Simulation summary

- Hf5N2 (C2/c), dilute Ag solute: r²SCAN solution energy of Ag 2.14 eV, solution energy of Ag at the solubility limit 2.24 eV, Ag solute misfit volume ΔV -2.0 Å³